Q: What does r²SCAN give for orthorhombic Au2Ag3Ge (space group Imma)?
A: The colour CIELAB (L*) is 84, the colour CIELAB (a*) is 0.00, the colour CIELAB (b*) is 3 and the colour CIELAB (C*) is 3.

Task: estimate the r2SCAN+rVV10 result for Li2USn3Se6 (space group C2/m).
Answer: mean Bader charge (Li) 0.91 e, mean Bader charge (U) 1.91 e, mean Bader charge (Sn) 0.97 e and mean Bader charge (Se) -1.11 e

Task: estimate the r²SCAN result for triclinic Cu3AgF7 (space group P-1).
Answer: elastic constant (C11) 95.1 GPa, elastic constant (C12) 44.1 GPa, elastic constant (C13) 37.9 GPa, elastic constant (C22) 102 GPa, elastic constant (C23) 45.0 GPa and elastic constant (C33) 86.0 GPa

Task: estimate the r2SCAN+rVV10 result for tetragonal La4NaSe5 (space group I4/m).
Answer: unscreened plasma energy of free electrons 3.78 eV, least unscreened plasma energy over polarisations 3.30 eV, lowest plasmon 1.70 eV, width of clear window above plasmon 0.09 eV, sunlight absorbed by an opaque piece 59 % and daylight through a 10 nm film 73 %

Task: estimate the r2SCAN+rVV10 result for triclinic C13H16F3NO (space group P-1).
Answer: quadrupole coupling size (N) 3.72 MHz and highest NQR line (N) 3.17 MHz

Q: What does r2SCAN+rVV10 give for monoclinic SnCrCsSe4 (space group Pm)?
A: The quadrupole coupling size (Cr) is 1.78 MHz, the highest NQR line (Cr) is 1.00 MHz, the field gradient Vzz (Sn) is -2.49 ×10²¹ V/m² and the field gradient's asymmetry (Sn) is 0.02.

Task: estimate the r2SCAN+rVV10 result for rhombohedral PaSc2LiSe6 (space group R3).
Answer: mean Bader charge (Li) 0.90 e, mean Bader charge (Sc) 1.81 e, mean Bader charge (Pa) 2.18 e and mean Bader charge (Se) -1.12 e

Task: estimate the r²SCAN result for tetragonal MnMoLaSi2 (space group I-4m2).
Answer: resistivity times mean free path along worst axis 62.7 ×10⁻¹⁶ Ω m² and spin polarisation of current -40 %

Q: What does r²SCAN give for orthorhombic CdCu2SiTe2S2 (space group Fmm2)?
A: The field gradient Vzz (Cu) is 1.68 ×10²¹ V/m², the field gradient's asymmetry (Cu) is 0.47, the quadrupole coupling size (Cu) is 8.93 MHz, the highest NQR line (Cu) is 4.62 MHz, the field gradient Vzz (Cd) is 6.44 ×10²¹ V/m² and the field gradient's asymmetry (Cd) is 0.82.

Task: estimate the r2SCAN+rVV10 result for Bi2Sn3Te2S4 (space group R-3m).
Answer: mean Bader basin volume (Bi) 25.1 Å³, mean Bader basin volume (Sn) 22.3 Å³, mean Bader basin volume (Te) 39.9 Å³ and mean Bader basin volume (S) 26.8 Å³

Task: estimate the r2SCAN+U result for rhombohedral UIn2TlI6 (space group R3).
Answer: electron density of states mass 1.8 m_e, effective density of conduction states at 300 K 6.2e+19 per cm³, distance to the next conduction band of its spin 0.11 eV, distance to the conduction bottom of the other spin 0.38 eV, hole mass 7.0 m_e and hole density of states mass 4.6 m_e

Q: What does r2SCAN+U give for monoclinic UNaI6 (space group C2)?
A: The formation energy is -1.02 eV per atom.